DFT results

Q: What does DFT (r2SCAN) give for La2Rh4InGa3 (P-4m2)?
A: The states at the Fermi level per eV per atom of its element (Ga 4p) is 0.29.